Simulation summary

Within DFT (LDA), AlGa₂InAs₄ (Amm2) (uniaxial strain ε = -3% along [100]) is found to have an energy relative to the unstrained cell of 7.319 meV/atom and a uniaxial stress, positive in tension of -3.347 GPa.
Within DFT-HSE06, AlGa₃Sb₄ (P-43m) (P = 4 GPa) is found to have a theoretical smallest direct gap of 1.362 eV.
Within mBEEF, Ti₄C (Pm-3m) is found to have a density of states within about 0.4 eV of the Fermi level of 1.351 states/eV per atom.
SnCu₄In (F-43m) was studied in DFT-r2SCAN, where its density equals 8.989 g/cm³, its mean distance to the nearest neighbour equals 2.658 Å, its lattice constant a equals 7.116 Å and its mean distance from the In site to its 16 nearest neighbours equals 2.983 Å.
Within DFT-HSE06, Ag₃Rb₂FrAs₂ (R-3m) (keeping the FrRb₂Ag₃Sb₂ lattice) is found to have a lowest optical phonon at the zone centre (negative if imaginary) of 24.91 cm⁻¹.
Ga₂LaBaGe₂ (P-3m1) was studied in DFT-PBEsol, where its formation energy equals -0.68 eV per atom.
Within DFT-r2SCAN, Zn₃Hg₂CdSe₆ (P3m1) (remark: doubtful: the gap is so narrow that the bands may be inverted) is found to have a hole mass (harmonic mean over directions) of 0.128 m_e.
Within DFT-PBEsol, Pd₂GeSi (Fm-3m) is found to have a formation energy of -0.31 eV per atom.
Rh₂Mg₂P (P4/mbm) was studied in TM, where its volume equals 15.6 Å³ per atom.
Al₂GaScN₄ (P-42m) was studied in DFT-PBEsol, where its hole mass (harmonic mean over directions) equals 2.800 m_e, its shear modulus (Hill average) equals 76.77 GPa, its Young's modulus (Hill average) equals 201.7 GPa, its elastic constant C11 equals 238.1 GPa and its elastic constant C12 equals 148.1 GPa.
WVS₄ (Amm2) (keeping the NbWS₄ lattice) was studied in BEEF-vdW, where its density of states within about 0.2 eV of the Fermi level equals 0.268 states/eV per atom, its spin polarisation near the Fermi level equals -72.61 % and its largest spin moment on one atom equals 0.940 μB.
Within DFT-PBEsol, Al₄CuIr₂Mo (P4mm) is found to have a transverse speed of sound in a polycrystal of 2.835 km/s and an elastic Debye temperature of 395.8 K.